{"compound": "low-density a-InGaZnO₄ (ρ = 5.24 g/cm³)", "system": "Ga atom (bonded to 4 O at 1.83 to 1.89 Å), defect-free, quenched sample 6", "method": "HSE06 on r2SCAN geometries", "remark": "such values missed their lab check; a learned potential made the glass", "⁷¹Ga NMR quadrupolar coupling parameter C_Q [MHz]": -19.0}
{"compound": "asymmetric (7̄ 1 5)/(0 1 2̄) interface between two C54 TiSi₂ grains misoriented by 77°", "system": "with a the shortest axis and c the longest", "method": "DFT-PBEsol", "remark": "not checked against measurements", "grain boundary energy (γgb) [J m-2]": 1.67}
{"compound": "the gas-phase reaction MoOCl4 + SiCl(OSiH3)3 → Mo(OSi(OSiH3)3)Cl5", "system": "second reactant: a molecular model of a chloride; surface modeled: silica", "method": "ωB97M-V//ωB97X-D3(BJ)", "remark": "not checked against measurements", "heat of reaction ΔH at 298 K [kJ mol⁻¹]": 39.1, "Gibbs free energy change for the reaction at 100 °C and 1 bar [kJ mol⁻¹]": 117.3, "Gibbs free energy change for the reaction at 200 °C and 1 bar [kJ mol⁻¹]": 138.4, "Gibbs free energy change for the reaction at 300 °C and 1 bar [kJ mol⁻¹]": 159.2, "Gibbs free energy change for the reaction at 400 °C and 1 bar [kJ mol⁻¹]": 179.8}
{"compound": "surface reaction SiHF₂_ads → SiHF_ads + F_ads on single-crystal Mo(321)", "method": "optB88-vdW//rev-vdW-DF2", "remark": "not checked against measurements", "ΔEr (each adsorbed species calculated separately) [eV]": -0.63}